Computed values

cubic PrHg₂Cd [Fm-3m, No. 225] by LDA (VWN) (remark: not the ground state) → DOS within ~0.4 eV of EF 2.282 states/eV per atom, spin polarisation near the Fermi level 80.75 %, maximum spin magnetic moment on a single atom 2.129 μ_B
orthorhombic BiSbSe₃ [Pnma, No. 62] by HSE06@PBE → calculated band gap 1.4 eV
beta-Nb₂N [P-31m, No. 162], neutral Nb monovacancy (VNb), 27-atom cell, Nb-rich by PET-OMat-S (machine-learned potential) → defect formation energy 2.3 eV
trigonal Ge₃SSeTe [P3m1, No. 156], 2D form, 1 layer by HSE03 (remark: doubtful) → ionization potential (IP) 5.8 eV